Simulation summary

- baddeleyite (zirconia), N-for-O substitution, charge +2, spin 1/2, on the O site with 3 Zr at a mean 2.09 Å, about C1 symmetry, nucleus: O with 4 Zr at 2.14 to 2.29 Å, 2.62 Å from the atom with the most spin: HSE06 hybrid DFT oxygen-17 hyperfine interaction tensor eigenvalue closest to zero -1.06 MHz, ¹⁷O A-tensor eigenvalue of intermediate magnitude -1.22 MHz, principal component of A(¹⁷O) with the largest absolute value -7.36 MHz, core contribution to the ¹⁷O Fermi contact term 1.41 MHz
- underdense amorphous InGaZnO4 of density 5.24 g/cm³, In atom (bonded to 5 O; to 6 O without the defect; 3.80 Å from the defect) at interstitial H (charge +1; as a hydroxyl; nearest metals Zn at 2.6 Å, Zn at 2.6 Å, In at 2.8 Å, In at 2.9 Å and Ga at 3.2 Å): HSE06 on r2SCAN geometries (remark: such values missed their lab check, which had only other elements; a learned potential made the glass) nuclear quadrupole interaction constant C_Q(¹¹⁵In) 379 MHz
- SrRh6As4 (P-6m2), r2SCAN structure: DFT (PBEsol) product of bulk resistivity and electron mean free path for current along a, with constant mean free path 18.9 ×10⁻¹⁶ Ω m², c-axis ρ₀λ figure of merit in the constant-mean-free-path approximation 19.1 ×10⁻¹⁶ Ω m², resistivity times electron mean free path (same λ for all states, from the directional mean of the conductivity) 19.0 ×10⁻¹⁶ Ω m²
- loss of one H atom from adsorbed CH3CH(CH3)CHC(CH3)CH3 to the Ru(10-15) surface, leaving CH3C(CH3)CHC(CH3)CH3* and H*: harmonic transition-state theory on RPBE//rev-vdW-DF2 log10 of the forward rate coefficient in s⁻¹ at 200 °C 12.0, log10 of the forward rate coefficient in s⁻¹ at 300 °C 12.3, log10 of the forward rate coefficient in s⁻¹ at 400 °C 12.5, log10 of the reverse rate coefficient in s⁻¹ per surface site at 300 °C, for unit coverages of the reacting species 6.7, log10 of the reaction probability per incident gas molecule at 300 °C -3.4
- ferroelectric orthorhombic hafnium oxide, As-for-O substitution, on the 4a site with 3 Hf + 1 O neighbours at a mean 2.21 Å: r2SCAN with HSE06 band edges (remark: the host's gap may be too narrow; this method missed its lab check) trap level Et − Ev (+3/+1) 2.44 eV, trap depth Ec − Et (+3/+1) 3.64 eV
- gas-phase dissociative electron attachment e⁻ + HfCl(OEt) → HfCl + OEt⁻: ωB97M-V//ωB97X-D3(BJ) (remark: not checked against measurements; the spin-orbit correction may lower a closed shell slightly too much) minimum energy thermochemically required for the reaction at 0 K 3.76 eV
- ZrO2:(Nb,N) in the polar Pca2₁ phase, 12.5% cation-site Nb and 6.25% anion-site N, stress-free, one quasi-random Zr28Nb4O60N4 cell, single domain, axis 1 the long one and 3 along the polarization as counted from fluorite: DFT-LDA (remark: not checked against measurements) e33 -1.58 C/m², e31 -1.42 C/m², e32 -1.77 C/m², e15 -0.29 C/m², e24 0.84 C/m²
- gas-phase reaction [Al(NH2)3]2 → 2 Al(NH2)3: a collision-limit estimate on PBE0-D3(BJ) (remark: not checked against measurements; a structure keeps a stray imaginary mode) log10 of an upper bound on the high-pressure rate constant in s⁻¹ at 200 °C -5.3, log10 of an upper bound on the high-pressure rate constant in s⁻¹ at 300 °C -1.1, log10 of an upper bound on the high-pressure rate constant in s⁻¹ at 400 °C 1.8
- isolated system of one neutral phosphorus atom and one neutral tin atom, lowest electronic state found, relative to the separate atoms: scalar-relativistic r2SCAN (remark: not checked against measurements) interaction potential at an internuclear distance of 1.2 Å 50.79 eV, interaction potential at an internuclear distance of 1.3 Å 33.50 eV, interaction potential at an internuclear distance of 1.4 Å 21.55 eV, interaction potential at an internuclear distance of 1.5 Å 13.19 eV, interaction potential at an internuclear distance of 1.6 Å 7.357 eV, interaction potential at an internuclear distance of 1.8 Å 0.721 eV
- Cu on Ru's site in amorphous Ru80P20, mean over sites: r2SCAN meta-GGA (remark: not checked against measurements; a learned potential made the glass) E_sub with μ_Cu and μ_Ru set to the bulk elements 0.29 eV
- gas-phase reaction Al(EtCp)Cl2 → AlHCl2 + cyclo[C(CHCH3)CHCHCHCH]: ωB97M-V//PBE0-D3(BJ) (remark: not checked against measurements) reaction enthalpy at 298 K 196.7 kJ mol⁻¹
- F solute at the Σ5 (310)[001] STGB in bcc Mo, interstitial, 1.27 solute atoms per nm²: PBEsol + Landauer transport (remark: the same calculation in r2SCAN missed its lab check on pure metals' clean boundaries; may not be converged) solute-induced increase in specific grain boundary resistance 0.13 fΩ m², specific resistance 0.766 fΩ m², mean electron reflectivity 49.2 %, G/A (Landauer) 0.6426 ×10¹⁵ S/m²